crystal & system & method & remark & result \\
\hline
the reaction Mo(OH)* + H* → Mo* + H2O* on Si-terminated tetragonal MoSi2(112) & - & harmonic transition-state theory on r2SCAN+rVV10//rev-vdW-DF2 & the same calculation in rev-vdW-DF2 missed its lab check on barriers; the saddle is only one stage's, and another may be higher; DFT didn't follow the whole path & log10 of the forward rate constant in site⁻¹ s⁻¹ at 200 °C and unit coverages -6.3; log10 of the forward rate constant in site⁻¹ s⁻¹ at 300 °C and unit coverages -3.0; log10 of the forward rate constant in site⁻¹ s⁻¹ at 400 °C and unit coverages -0.6; common logarithm of the rate constant of the back reaction in s⁻¹ per site, at 300 °C and unit coverages 12.5 \\
cyclo[C(O)CH₂CHCHCHCHCH₂CH](ads) + O(ads) → cyclo[C(O)CH₂CHCHCHCHCHCH](ads) + OH(ads) on Cu(111) & - & harmonic transition-state theory on r2SCAN+rVV10//rev-vdW-DF2 & the same calculation in rev-vdW-DF2 missed its lab check on barriers & log10 of the forward rate constant in site⁻¹ s⁻¹ at 200 °C and unit coverages 8.7; log10 of the forward rate constant in site⁻¹ s⁻¹ at 300 °C and unit coverages 9.4; log10 of the forward rate constant in site⁻¹ s⁻¹ at 400 °C and unit coverages 9.9; common logarithm of the rate constant of the back reaction in s⁻¹ per site, at 300 °C and unit coverages 3.6 \\
SiCl₂CH₃* ⟶ SiClCH₃* + Cl* dissociation on the mixed Ru/Si-terminated (110) facet of RuSi (CsCl type) & - & harmonic transition-state theory on optB88-vdW//rev-vdW-DF2 & the same calculation in rev-vdW-DF2 missed its lab check on barriers & log10 of the rate constant of the forward reaction in s⁻¹ at 200 °C 5.0; log10 of the rate constant of the forward reaction in s⁻¹ at 300 °C 6.4; log10 of the rate constant of the forward reaction in s⁻¹ at 400 °C 7.3; common logarithm of the rate constant of the back reaction in s⁻¹ per site, at 300 °C and unit coverages 10.2 \\
CH₃C(CH₂)(CH₃)NH₂ + O → CH₃C(CH)(CH₃)NH₂ + OH reaction with all species adsorbed on Ru(0001) & - & harmonic transition-state theory on RPBE//rev-vdW-DF2 & - & log10 of the forward rate constant in site⁻¹ s⁻¹ at 200 °C and unit coverages -0.5; log10 of the forward rate constant in site⁻¹ s⁻¹ at 300 °C and unit coverages 2.0; log10 of the forward rate constant in site⁻¹ s⁻¹ at 400 °C and unit coverages 3.7; common logarithm of the rate constant of the back reaction in s⁻¹ per site, at 300 °C and unit coverages 4.8 \\
CH₃C(CH₂)OH* → CH₃C(CH)OH* + H* on Rh(111) & - & harmonic transition-state theory on RPBE//rev-vdW-DF2 & - & log10 of the rate constant of the forward reaction in s⁻¹ at 200 °C 9.4; log10 of the rate constant of the forward reaction in s⁻¹ at 300 °C 10.1; log10 of the rate constant of the forward reaction in s⁻¹ at 400 °C 10.5; common logarithm of the rate constant of the back reaction in s⁻¹ per site, at 300 °C and unit coverages 8.1; log10 of the reactive sticking coefficient at 300 °C -7.3 \\
reaction MoH2(Cp)* → MoH2* + (Cp)* on Si-terminated Mo3Si(110) & - & harmonic transition-state theory on optB88-vdW//rev-vdW-DF2 & the same calculation in rev-vdW-DF2 missed its lab check on barriers & log10 of the rate constant of the forward reaction in s⁻¹ at 200 °C -10.5; log10 of the rate constant of the forward reaction in s⁻¹ at 300 °C -6.4; log10 of the rate constant of the forward reaction in s⁻¹ at 400 °C -3.5; common logarithm of the rate constant of the back reaction in s⁻¹ per site, at 300 °C and unit coverages 7.5 \\
TiI₃* dissociation to TiI₂* and I* on C54-phase TiSi₂(131) with mixed Si/Ti termination (indexed with a < b < c) & - & harmonic transition-state theory on rev-vdW-DF2 & this method missed its lab check on barriers & log10 of the rate constant of the forward reaction in s⁻¹ at 200 °C 10.8; log10 of the rate constant of the forward reaction in s⁻¹ at 300 °C 11.1; log10 of the rate constant of the forward reaction in s⁻¹ at 400 °C 11.4; common logarithm of the rate constant of the back reaction in s⁻¹ per site, at 300 °C and unit coverages 8.9 \\
cyclo[CH₂CH₂CH₂CHCH]* + * → cyclo[CH₂CH₂CHCHCH]* + H* over Mo(110) & - & harmonic transition-state theory on rev-vdW-DF2 & this method missed its lab check on barriers & log10 of the rate constant of the forward reaction in s⁻¹ at 200 °C 10.7; log10 of the rate constant of the forward reaction in s⁻¹ at 300 °C 11.0; log10 of the rate constant of the forward reaction in s⁻¹ at 400 °C 11.3; common logarithm of the rate constant of the back reaction in s⁻¹ per site, at 300 °C and unit coverages 7.1; log10 of the reactive sticking coefficient at 300 °C 0.0 \\
the reaction Mo((CH3)3CNH)N* → Mo((CH3)3CN)N* + H* on Mo/N-terminated β-Mo2N(001) & - & harmonic transition-state theory on optB88-vdW//rev-vdW-DF2 & the same calculation in rev-vdW-DF2 missed its lab check on barriers & log10 of the rate constant of the forward reaction in s⁻¹ at 200 °C 3.2; log10 of the rate constant of the forward reaction in s⁻¹ at 300 °C 5.0; log10 of the rate constant of the forward reaction in s⁻¹ at 400 °C 6.2 \\
surface step AlH(CH₃)₂Br* + ScBr₂* → Al(CH₃)₂Br* + ScHBr₂* on the Al/Sc-terminated (111) face of Al₃Sc & - & harmonic transition-state theory on rev-vdW-DF2 & this method missed its lab check on barriers; the saddle is only one stage's, and another may be higher; the barrier may be too low, as DFT didn't follow the whole path; DFT didn't follow the whole path & log10 of the forward rate constant in site⁻¹ s⁻¹ at 200 °C and unit coverages 13.0; log10 of the forward rate constant in site⁻¹ s⁻¹ at 300 °C and unit coverages 13.1; log10 of the forward rate constant in site⁻¹ s⁻¹ at 400 °C and unit coverages 13.1; common logarithm of the rate constant of the back reaction in s⁻¹ per site, at 300 °C and unit coverages 11.7 \\
the reaction SiHF3* → SiF3* + H* on Si-terminated TaSi2(10-12) & - & harmonic transition-state theory on RPBE//rev-vdW-DF2 & no saddle, as the path falls straight to the products & log10 of the rate constant of the forward reaction in s⁻¹ at 200 °C 8.4; log10 of the rate constant of the forward reaction in s⁻¹ at 300 °C 9.0; log10 of the rate constant of the forward reaction in s⁻¹ at 400 °C 9.4; common logarithm of the rate constant of the back reaction in s⁻¹ per site, at 300 °C and unit coverages 6.4; log10 of the reactive sticking coefficient at 300 °C -7.1 \\
the reaction NH2* + NH* → NH3* + N* on N-terminated ε-TaN(10-11) & - & harmonic transition-state theory on r2SCAN+rVV10//rev-vdW-DF2 & the same calculation in rev-vdW-DF2 missed its lab check on barriers & log10 of the forward rate constant in site⁻¹ s⁻¹ at 200 °C and unit coverages -2.1; log10 of the forward rate constant in site⁻¹ s⁻¹ at 300 °C and unit coverages 0.5; log10 of the forward rate constant in site⁻¹ s⁻¹ at 400 °C and unit coverages 2.4; common logarithm of the rate constant of the back reaction in s⁻¹ per site, at 300 °C and unit coverages 11.0 \\
reaction cyclo[CH2CHCHCHCHCH]* → C6H6* + H* on Al-terminated RuAl(100) & - & harmonic transition-state theory on optB88-vdW//rev-vdW-DF2 & the same calculation in rev-vdW-DF2 missed its lab check on barriers & log10 of the rate constant of the forward reaction in s⁻¹ at 200 °C 5.0; log10 of the rate constant of the forward reaction in s⁻¹ at 300 °C 6.7; log10 of the rate constant of the forward reaction in s⁻¹ at 400 °C 7.8; common logarithm of the rate constant of the back reaction in s⁻¹ per site, at 300 °C and unit coverages 4.3 \\
the reaction CH3N(CH)CH2CN(CH)CH3* → CH3N(CH)CCH2* + CH3NCH* on Al/Co-terminated CoAl(110) & - & harmonic transition-state theory on r2SCAN+rVV10//rev-vdW-DF2 & the same calculation in rev-vdW-DF2 missed its lab check on barriers; the slab's lower magnetic state isn't used & log10 of the rate constant of the forward reaction in s⁻¹ at 200 °C 8.5; log10 of the rate constant of the forward reaction in s⁻¹ at 300 °C 9.3; log10 of the rate constant of the forward reaction in s⁻¹ at 400 °C 9.8; common logarithm of the rate constant of the back reaction in s⁻¹ per site, at 300 °C and unit coverages -2.4 \\
reaction Ir(acac)(CO)2* → Ir(acac)(CO)* + CO* on Ir(111) precovered with 5.0 O per nm² & 1.61 nm² cell, acac: acetylacetonate & harmonic transition-state theory on r2SCAN+rVV10//rev-vdW-DF2 & the same calculation in rev-vdW-DF2 missed its lab check on clean surfaces' barriers; may be too fast, as any rise to the separated fragments isn't counted & log10 of the rate constant of the forward reaction in s⁻¹ at 200 °C 6.8; log10 of the rate constant of the forward reaction in s⁻¹ at 300 °C 7.8; log10 of the rate constant of the forward reaction in s⁻¹ at 400 °C 8.6; decadic logarithm of the reactive sticking coefficient at 300 °C in the absence of blocking by the layer 0.0 \\
dissociation of adsorbed SiClCH₃ into SiCH₃* and Cl* on Si-terminated NbSi₂(101̄2) & - & harmonic transition-state theory on RPBE//rev-vdW-DF2 & only an estimate, as no saddle converged & log10 of the rate constant of the forward reaction in s⁻¹ at 200 °C 8.4; log10 of the rate constant of the forward reaction in s⁻¹ at 300 °C 9.1; log10 of the rate constant of the forward reaction in s⁻¹ at 400 °C 9.6; common logarithm of the rate constant of the back reaction in s⁻¹ per site, at 300 °C and unit coverages 3.3 \\
transfer of CH₃N(CH₃)CH₂CHN(CH₃)CH₃ from adsorbed Ni(CH₃N(CH₃)CH₂CHN(CH₃)CH₃) onto the Si-terminated NiSi₂(111) surface leaving Ni as an adatom & - & harmonic transition-state theory on r2SCAN+rVV10//rev-vdW-DF2 & the same calculation in rev-vdW-DF2 missed its lab check on barriers; an earlier saddle may be higher & log10 of the rate constant of the forward reaction in s⁻¹ at 200 °C 4.0; log10 of the rate constant of the forward reaction in s⁻¹ at 300 °C 5.6; log10 of the rate constant of the forward reaction in s⁻¹ at 400 °C 6.8; common logarithm of the rate constant of the back reaction in s⁻¹ per site, at 300 °C and unit coverages 6.3 \\
the reaction Ni(CH3CH(CH3)NCHCHNC(CH3)CH3)(iPr-dad)* → Ni(iPr-dad)* + CH3CH(CH3)NCHCHNC(CH3)CH3* on Ni/Si-terminated NiSi(111) & iPr-dad: 1,4-diisopropyl-1,4-diazabutadiene & harmonic transition-state theory on r2SCAN+rVV10//rev-vdW-DF2 & the same calculation in rev-vdW-DF2 missed its lab check on barriers; close to its periodic image, so may depend on the cell's size; the barrier may be far too high, as the path may not begin at the reactant's lowest pose; no saddle was found on the path & log10 of the rate constant of the forward reaction in s⁻¹ at 200 °C 3.6; log10 of the rate constant of the forward reaction in s⁻¹ at 300 °C 4.9; log10 of the rate constant of the forward reaction in s⁻¹ at 400 °C 5.8 \\
reaction Si(CH3)3(N(C(CH3)(NCH(CH3)2))(CH(CH3)2))* → iPr-amd* + Si(CH3)3* on Co(0001) & iPr-amd: N,N'-diisopropylacetamidinate & harmonic transition-state theory on r2SCAN+rVV10//rev-vdW-DF2 & the same calculation in rev-vdW-DF2 missed its lab check on barriers & log10 of the rate constant of the forward reaction in s⁻¹ at 200 °C -4.4; log10 of the rate constant of the forward reaction in s⁻¹ at 300 °C -1.8; log10 of the rate constant of the forward reaction in s⁻¹ at 400 °C 0.1; common logarithm of the rate constant of the back reaction in s⁻¹ per site, at 300 °C and unit coverages -13.5; log10 of the reactive sticking coefficient at 300 °C -9.9 \\
the reaction C6H6* → CHCHCHCHCHCH* on W(110) & - & harmonic transition-state theory on rev-vdW-DF2 & this method missed its lab check on barriers & log10 of the rate constant of the forward reaction in s⁻¹ at 200 °C 3.1; log10 of the rate constant of the forward reaction in s⁻¹ at 300 °C 4.8; log10 of the rate constant of the forward reaction in s⁻¹ at 400 °C 6.0; log10 of the reverse rate constant in s⁻¹ at 300 °C 0.0; log10 of the reactive sticking coefficient at 300 °C 0.0 \\
reaction Cu(hfac)2* → Cu(hfac)* + hfac* on Al-terminated θ-CuAl2(001) precovered with 2.7 C2H5 per nm² & 1.83 nm² cell, hfac: hexafluoroacetylacetonate & harmonic transition-state theory on optB88-vdW//rev-vdW-DF2 & the same calculation in rev-vdW-DF2 missed its lab check on clean surfaces' barriers; the surface itself rearranges; it may split as it lands; DFT didn't follow the whole path; may be too fast, as any rise to the separated fragments isn't counted & log10 of the rate constant of the forward reaction in s⁻¹ at 200 °C 9.9; log10 of the rate constant of the forward reaction in s⁻¹ at 300 °C 10.4; log10 of the rate constant of the forward reaction in s⁻¹ at 400 °C 10.7 \\
dissociation of adsorbed Al(C₂H₅)₂F into Al(C₂H₅)₂* and F* on Al-terminated Al₃Ta(110) & - & harmonic transition-state theory on RPBE//rev-vdW-DF2 & - & log10 of the rate constant of the forward reaction in s⁻¹ at 200 °C 6.4; log10 of the rate constant of the forward reaction in s⁻¹ at 300 °C 7.5; log10 of the rate constant of the forward reaction in s⁻¹ at 400 °C 8.3; common logarithm of the rate constant of the back reaction in s⁻¹ per site, at 300 °C and unit coverages 10.6; log10 of the reactive sticking coefficient at 300 °C -5.7 \\
reaction SiH2I2* → SiHI2* + H* on Si-terminated ZrSi2(021) (axes c < a < b) & - & harmonic transition-state theory on rev-vdW-DF2 & this method missed its lab check on barriers; no saddle, as the path falls straight to the products; further bonds break past the saddle & log10 of the rate constant of the forward reaction in s⁻¹ at 200 °C 11.9; log10 of the rate constant of the forward reaction in s⁻¹ at 300 °C 11.9; log10 of the rate constant of the forward reaction in s⁻¹ at 400 °C 12.0; common logarithm of the rate constant of the back reaction in s⁻¹ per site, at 300 °C and unit coverages 1.4; log10 of the reactive sticking coefficient at 300 °C 0.0 \\
the reaction CH2CNHCH* → CH2CNHC* + H* on Co/Si-terminated CoSi(100) & - & harmonic transition-state theory on optB88-vdW//rev-vdW-DF2 & the same calculation in rev-vdW-DF2 missed its lab check on barriers & log10 of the rate constant of the forward reaction in s⁻¹ at 200 °C 3.7; log10 of the rate constant of the forward reaction in s⁻¹ at 300 °C 5.3; log10 of the rate constant of the forward reaction in s⁻¹ at 400 °C 6.5; common logarithm of the rate constant of the back reaction in s⁻¹ per site, at 300 °C and unit coverages 10.7 \\